Simulation summary

## SiH2I2 adsorbed on the α-quartz SiO2 (0001) surface (9.7 geminal silanols nm⁻²), coverage 0.70 per nm², intact
HSE06-D3//r2SCAN+rVV10 results
remark: the same calculation in r2SCAN+rVV10 missed its lab check
binding energy to the surface (negative if bound): -0.55 eV

## BF3 on Si(100)-(2×1) with each dimer atom capped by a single Cl, coverage 0.85 per nm², intact
r2SCAN+rVV10 results
remark: not checked against measurements
binding energy to the surface (negative if bound): -0.19 eV

## Al2Cl6 adsorbed on hydroxylated α-Al2O3(0001), with 15.3 bridging OH per nm², coverage 0.73 per nm², intact
RPBE-D3//r2SCAN+rVV10 results
remark: not checked against measurements; partly dissociated, with a bond stretched by over 18%
binding energy to the surface (negative if bound): -2.91 eV